PBEsol + Boltzmann transport with a constant relaxation time gives B2 YAl (r2SCAN-optimized geometry) (remark: the same calculation in r2SCAN missed its lab check on Hall coefficients for a constant mean free path) an initial slope dρ_H/dB of the ordinary Hall resistivity at 295 K (negative if electron-like) of -8.46 ×10⁻¹⁰ m³/C.

HSE06 + Boltzmann transport with a constant relaxation time gives intermetallic YPd2Ga (#62) (structure relaxed with r2SCAN, axes chosen so that a > b > c) (remark: the same calculation in r2SCAN missed its lab check on Hall coefficients for a constant mean free path) an ordinary low-field Hall coefficient RH for B ∥ a at 295 K (negative for electrons) of 0.768 ×10⁻¹⁰ m³/C, a weak-field ordinary Hall coefficient at 295 K with the magnetic field along the b axis of 1.83 ×10⁻¹⁰ m³/C, a normal Hall coefficient at 295 K in a weak magnetic field parallel to c (negative for n-type conduction) of 2.93 ×10⁻¹⁰ m³/C and a direction-averaged ordinary low-field Hall coefficient RH at 295 K (negative for electrons) of 1.84 ×10⁻¹⁰ m³/C.

r2SCAN with spin–orbit coupling + Boltzmann transport with a constant mean free path predicts that the barium iridium germanide BaIrGe3 (#107) (r2SCAN-optimized geometry) (remark: the same calculation in r2SCAN missed its lab check; the mean Hall coefficient's sign depends on the scattering that is assumed) has an ordinary low-field Hall coefficient RH for B ∥ a at 295 K (negative for electrons) of -0.770 ×10⁻¹⁰ m³/C, a normal Hall coefficient at 295 K in a weak magnetic field parallel to c (negative for n-type conduction) of 2.45 ×10⁻¹⁰ m³/C and a direction-averaged ordinary low-field Hall coefficient RH at 295 K (negative for electrons) of 0.303 ×10⁻¹⁰ m³/C.

PBEsol + Boltzmann transport with a constant relaxation time gives MgZn2-type Cu2Cd (r2SCAN-optimized geometry) (remark: the same calculation in r2SCAN missed its lab check on Hall coefficients for a constant mean free path) an ordinary low-field Hall coefficient RH for B ∥ a at 295 K (negative for electrons) of -2.11 ×10⁻¹⁰ m³/C, a normal Hall coefficient at 295 K in a weak magnetic field parallel to c (negative for n-type conduction) of -1.68 ×10⁻¹⁰ m³/C and a direction-averaged ordinary low-field Hall coefficient RH at 295 K (negative for electrons) of -1.97 ×10⁻¹⁰ m³/C.

r2SCAN with spin–orbit coupling + Boltzmann transport with a constant relaxation time predicts that intermetallic SrPdGa3 (#63) (r2SCAN-relaxed structure, c < a < b) (remark: the same calculation in r2SCAN missed its lab check on Hall coefficients for a constant mean free path; a component's sign depends on the scattering that is assumed) has an ordinary low-field Hall coefficient RH for B ∥ a at 295 K (negative for electrons) of 2.01 ×10⁻¹⁰ m³/C, a weak-field ordinary Hall coefficient at 295 K with the magnetic field along the b axis of -0.710 ×10⁻¹⁰ m³/C, a normal Hall coefficient at 295 K in a weak magnetic field parallel to c (negative for n-type conduction) of -1.26 ×10⁻¹⁰ m³/C and a direction-averaged ordinary low-field Hall coefficient RH at 295 K (negative for electrons) of 0.014 ×10⁻¹⁰ m³/C.

r2SCAN + Boltzmann transport with a constant relaxation time gives the platinum mercury phosphide Pt5HgP (#123) (r2SCAN-optimized geometry) (remark: this method missed its lab check on Hall coefficients for a constant mean free path; a component's sign depends on the scattering that is assumed) an ordinary low-field Hall coefficient RH for B ∥ a at 295 K (negative for electrons) of 1.01 ×10⁻¹⁰ m³/C, a normal Hall coefficient at 295 K in a weak magnetic field parallel to c (negative for n-type conduction) of -0.658 ×10⁻¹⁰ m³/C and a direction-averaged ordinary low-field Hall coefficient RH at 295 K (negative for electrons) of 0.451 ×10⁻¹⁰ m³/C.

r2SCAN with spin–orbit coupling + Boltzmann transport with a constant mean free path gives zirconium thallium carbide (Zr2TlC) (#194) (r2SCAN-optimized geometry) (remark: the same calculation in r2SCAN missed its lab check; so anisotropic that a polycrystal's value can lie far from the mean) an ordinary low-field Hall coefficient RH for B ∥ a at 295 K (negative for electrons) of 17.6 ×10⁻¹⁰ m³/C, a normal Hall coefficient at 295 K in a weak magnetic field parallel to c (negative for n-type conduction) of 4.71 ×10⁻¹⁰ m³/C and a direction-averaged ordinary low-field Hall coefficient RH at 295 K (negative for electrons) of 13.3 ×10⁻¹⁰ m³/C.

r2SCAN + Boltzmann transport with a constant mean free path gives intermetallic LuPtIn (#189) (r2SCAN-optimized geometry) (remark: this method missed its lab check; so anisotropic that a polycrystal's value can lie far from the mean) an ordinary low-field Hall coefficient RH for B ∥ a at 295 K (negative for electrons) of 1.58 ×10⁻¹⁰ m³/C, a normal Hall coefficient at 295 K in a weak magnetic field parallel to c (negative for n-type conduction) of 8.52 ×10⁻¹⁰ m³/C and a direction-averaged ordinary low-field Hall coefficient RH at 295 K (negative for electrons) of 3.89 ×10⁻¹⁰ m³/C.

HSE06 + Boltzmann transport with a constant relaxation time predicts that intermetallic LaNiIn (#189) (r2SCAN-optimized geometry) (remark: the same calculation in r2SCAN missed its lab check on Hall coefficients for a constant mean free path; so anisotropic that a polycrystal's value can lie far from the mean) has an ordinary low-field Hall coefficient RH for B ∥ a at 295 K (negative for electrons) of 3.68 ×10⁻¹⁰ m³/C, a normal Hall coefficient at 295 K in a weak magnetic field parallel to c (negative for n-type conduction) of 13.0 ×10⁻¹⁰ m³/C and a direction-averaged ordinary low-field Hall coefficient RH at 295 K (negative for electrons) of 6.79 ×10⁻¹⁰ m³/C.

PBEsol + Boltzmann transport with a constant relaxation time predicts that the yttrium nickel phosphide Y2Ni12P7 (#174) (r2SCAN-optimized geometry) (remark: the same calculation in r2SCAN missed its lab check on Hall coefficients for a constant mean free path; so anisotropic that a polycrystal's value can lie far from the mean) has an ordinary low-field Hall coefficient RH for B ∥ a at 295 K (negative for electrons) of 2.01 ×10⁻¹⁰ m³/C, a normal Hall coefficient at 295 K in a weak magnetic field parallel to c (negative for n-type conduction) of 7.35 ×10⁻¹⁰ m³/C and a direction-averaged ordinary low-field Hall coefficient RH at 295 K (negative for electrons) of 3.79 ×10⁻¹⁰ m³/C.

PBEsol + Boltzmann transport with a constant relaxation time predicts that intermetallic MoPt (#51) (r2SCAN cell and atomic positions, with c > a > b) (remark: the same calculation in r2SCAN missed its lab check on Hall coefficients for a constant mean free path; so anisotropic that a polycrystal's value can lie far from the mean) has an ordinary low-field Hall coefficient RH for B ∥ a at 295 K (negative for electrons) of 3.60 ×10⁻¹⁰ m³/C, a weak-field ordinary Hall coefficient at 295 K with the magnetic field along the b axis of 5.96 ×10⁻¹⁰ m³/C, a normal Hall coefficient at 295 K in a weak magnetic field parallel to c (negative for n-type conduction) of 1.57 ×10⁻¹⁰ m³/C and a direction-averaged ordinary low-field Hall coefficient RH at 295 K (negative for electrons) of 3.71 ×10⁻¹⁰ m³/C.

r2SCAN + Boltzmann transport with a constant mean free path predicts that the lanthanum aluminum germanide LaAl2Ge2 (#164) (r2SCAN-optimized geometry) (remark: this method missed its lab check; so anisotropic that a polycrystal's value can lie far from the mean) has an ordinary low-field Hall coefficient RH for B ∥ a at 295 K (negative for electrons) of -7.57 ×10⁻¹⁰ m³/C, a normal Hall coefficient at 295 K in a weak magnetic field parallel to c (negative for n-type conduction) of -2.02 ×10⁻¹⁰ m³/C and a direction-averaged ordinary low-field Hall coefficient RH at 295 K (negative for electrons) of -5.72 ×10⁻¹⁰ m³/C.

r2SCAN + Boltzmann transport with a constant relaxation time gives A15 Nb3Al (Pm-3n) (r2SCAN structure) (remark: this method missed its lab check on Hall coefficients for a constant mean free path; the lattice has imaginary phonons at 295 K in one or more functionals) an initial slope dρ_H/dB of the ordinary Hall resistivity at 295 K (negative if electron-like) of -1.13 ×10⁻¹⁰ m³/C.

HSE06 + Boltzmann transport with a constant relaxation time gives trinickel boride (Ni3B) (#62) (r2SCAN-relaxed structure, c < a < b) (remark: the same calculation in r2SCAN missed its lab check on Hall coefficients for a constant mean free path; a component's sign depends on the scattering that is assumed) an ordinary low-field Hall coefficient RH for B ∥ a at 295 K (negative for electrons) of 0.047 ×10⁻¹⁰ m³/C, a weak-field ordinary Hall coefficient at 295 K with the magnetic field along the b axis of -0.466 ×10⁻¹⁰ m³/C, a normal Hall coefficient at 295 K in a weak magnetic field parallel to c (negative for n-type conduction) of -2.07 ×10⁻¹⁰ m³/C and a direction-averaged ordinary low-field Hall coefficient RH at 295 K (negative for electrons) of -0.830 ×10⁻¹⁰ m³/C.

LAK + Boltzmann transport with a constant mean free path gives intermetallic Ti2Pd3 (#63) (structure relaxed with r2SCAN, axes chosen so that a > b > c) (remark: the same calculation in r2SCAN missed its lab check; the mean Hall coefficient's sign depends on the scattering that is assumed) an ordinary low-field Hall coefficient RH for B ∥ a at 295 K (negative for electrons) of 0.286 ×10⁻¹⁰ m³/C, a weak-field ordinary Hall coefficient at 295 K with the magnetic field along the b axis of 2.39 ×10⁻¹⁰ m³/C, a normal Hall coefficient at 295 K in a weak magnetic field parallel to c (negative for n-type conduction) of 0.528 ×10⁻¹⁰ m³/C and a direction-averaged ordinary low-field Hall coefficient RH at 295 K (negative for electrons) of 1.07 ×10⁻¹⁰ m³/C.

LAK + Boltzmann transport with a constant mean free path predicts that B2 LuRh (r2SCAN-optimized geometry) (remark: the same calculation in r2SCAN missed its lab check; the mean Hall coefficient's sign depends on the scattering that is assumed) has an initial slope dρ_H/dB of the ordinary Hall resistivity at 295 K (negative if electron-like) of 0.567 ×10⁻¹⁰ m³/C.

HSE06 + Boltzmann transport with a constant mean free path gives the titanium iridium silicide TiIrSi (#62) (r2SCAN cell and atomic positions, with c > a > b) (remark: the same calculation in r2SCAN missed its lab check; a component's sign depends on the scattering that is assumed) an ordinary low-field Hall coefficient RH for B ∥ a at 295 K (negative for electrons) of -1.33 ×10⁻¹⁰ m³/C, a weak-field ordinary Hall coefficient at 295 K with the magnetic field along the b axis of 0.008 ×10⁻¹⁰ m³/C, a normal Hall coefficient at 295 K in a weak magnetic field parallel to c (negative for n-type conduction) of -0.888 ×10⁻¹⁰ m³/C and a direction-averaged ordinary low-field Hall coefficient RH at 295 K (negative for electrons) of -0.736 ×10⁻¹⁰ m³/C.

r2SCAN + Boltzmann transport with a constant relaxation time gives padmaite (BiPdSe) (r2SCAN-optimized geometry) (remark: this method missed its lab check on Hall coefficients for a constant mean free path; the mean Hall coefficient's sign depends on the scattering that is assumed) an initial slope dρ_H/dB of the ordinary Hall resistivity at 295 K (negative if electron-like) of -6.13 ×10⁻¹⁰ m³/C.

LAK + Boltzmann transport with a constant mean free path gives the yttrium tin carbide Y3SnC (#221) (r2SCAN-optimized geometry) (remark: the same calculation in r2SCAN missed its lab check) an initial slope dρ_H/dB of the ordinary Hall resistivity at 295 K (negative if electron-like) of -5.89 ×10⁻¹⁰ m³/C.

r2SCAN + Boltzmann transport with a constant relaxation time gives intermetallic Ca2MgPd2 (#71) (r2SCAN-optimized geometry with lattice parameters a < b < c) (remark: this method missed its lab check on Hall coefficients for a constant mean free path; the mean Hall coefficient's sign depends on the scattering that is assumed) an ordinary low-field Hall coefficient RH for B ∥ a at 295 K (negative for electrons) of 0.060 ×10⁻¹⁰ m³/C, a weak-field ordinary Hall coefficient at 295 K with the magnetic field along the b axis of -0.695 ×10⁻¹⁰ m³/C, a normal Hall coefficient at 295 K in a weak magnetic field parallel to c (negative for n-type conduction) of 0.288 ×10⁻¹⁰ m³/C and a direction-averaged ordinary low-field Hall coefficient RH at 295 K (negative for electrons) of -0.116 ×10⁻¹⁰ m³/C.

HSE06 + Boltzmann transport with a constant mean free path gives the palladium telluride Pd3Te2 (#63) (r²SCAN meta-GGA geometry, axes labelled b, c, a from longest to shortest) (remark: the same calculation in r2SCAN missed its lab check; a component's sign depends on the scattering that is assumed; so anisotropic that a polycrystal's value can lie far from the mean) an ordinary low-field Hall coefficient RH for B ∥ a at 295 K (negative for electrons) of 2.91 ×10⁻¹⁰ m³/C, a weak-field ordinary Hall coefficient at 295 K with the magnetic field along the b axis of 0.378 ×10⁻¹⁰ m³/C, a normal Hall coefficient at 295 K in a weak magnetic field parallel to c (negative for n-type conduction) of 1.20 ×10⁻¹⁰ m³/C and a direction-averaged ordinary low-field Hall coefficient RH at 295 K (negative for electrons) of 1.50 ×10⁻¹⁰ m³/C.

r2SCAN with spin–orbit coupling + Boltzmann transport with a constant mean free path predicts that intermetallic LaGa6 (#125) (r2SCAN-optimized geometry) (remark: the same calculation in r2SCAN missed its lab check; so anisotropic that a polycrystal's value can lie far from the mean) has an ordinary low-field Hall coefficient RH for B ∥ a at 295 K (negative for electrons) of -10.8 ×10⁻¹⁰ m³/C, a normal Hall coefficient at 295 K in a weak magnetic field parallel to c (negative for n-type conduction) of -5.12 ×10⁻¹⁰ m³/C and a direction-averaged ordinary low-field Hall coefficient RH at 295 K (negative for electrons) of -8.93 ×10⁻¹⁰ m³/C.

r2SCAN with spin–orbit coupling + Boltzmann transport with a constant mean free path gives intermetallic LaCuPb (#194) (r2SCAN-optimized geometry) (remark: the same calculation in r2SCAN missed its lab check; the mean Hall coefficient's sign depends on the scattering that is assumed; so anisotropic that a polycrystal's value can lie far from the mean) an ordinary low-field Hall coefficient RH for B ∥ a at 295 K (negative for electrons) of -17.5 ×10⁻¹⁰ m³/C, a normal Hall coefficient at 295 K in a weak magnetic field parallel to c (negative for n-type conduction) of -7.16 ×10⁻¹⁰ m³/C and a direction-averaged ordinary low-field Hall coefficient RH at 295 K (negative for electrons) of -14.1 ×10⁻¹⁰ m³/C.

HSE06 + Boltzmann transport with a constant mean free path gives B19 WIr (#51) (r2SCAN cell and atomic positions, with c > a > b) (remark: the same calculation in r2SCAN missed its lab check) an ordinary low-field Hall coefficient RH for B ∥ a at 295 K (negative for electrons) of 1.94 ×10⁻¹⁰ m³/C, a weak-field ordinary Hall coefficient at 295 K with the magnetic field along the b axis of 1.77 ×10⁻¹⁰ m³/C, a normal Hall coefficient at 295 K in a weak magnetic field parallel to c (negative for n-type conduction) of 0.709 ×10⁻¹⁰ m³/C and a direction-averaged ordinary low-field Hall coefficient RH at 295 K (negative for electrons) of 1.47 ×10⁻¹⁰ m³/C.